Formula	Space group	Functional	Cell volume per atom [Å^3/atom]
CoCuSn2	P-3m1	MACE-MPA-0 (machine-learned potential)	18